## Sn2PbTe2Se (C2)
DFT (LDA) results
remark: doubtful: it includes the strain energy of another functional's geometry
ΔE_mix vs. Immm PbSn2Te3 and Immm PbSn2Se3: 13.75 meV/atom